Simulation summary

## β-Si3N4, B-for-Si substitution, charge state 0, Cs symmetry
PBEsol at r2SCAN's lattice results
average distance between the defect B and its 3 neighbouring N atoms in a supercell of 84 lattice sites sampled at a single k-point: 1.596 Å